Mn2Ni2Au [P4/mbm], on the lattice of Ti2Ni2Au by DFT (PBEsol) => magnetization M 1.67 μB per atom
MnIr$_4$ [C2/m], pressurized to 2 GPa by DFT (PBEsol) => magnetization M 0.00 μB per atom
Ti3Ag3Au [Cmcm], Cmcm order with 44% unlike pairs by DFT (PBEsol) => magnetization M 0.07 μB per atom
Pd$_6$MnZr [P4/mmm] by DFT (r2SCAN) => magnetization M 0.57 μB per atom
MgMn2O4 [Fd-3m], on the lattice of MgNi2O4 by DFT-LDA => magnetization M 0.57 μB per atom; vs experiment: unstrained MgMn2O4 (phase not stated): saturation moment per atom = 0.029 μB (4.2 K, approximate)
Ni$_2$Pt$_5$Co$_2$Mn [P2/m] by hybrid DFT (HSE06) (remark: doubtful: the cell isn't fully relaxed) => magnetization M 1.32 μB per atom
ReMoTiSe$_6$ [P3m1] by DFT-LDA => magnetization M 0.00 μB per atom
Cu$_2$GdP$_2$ [I4/mmm] by hybrid DFT (HSE06) => magnetization M 1.40 μB per atom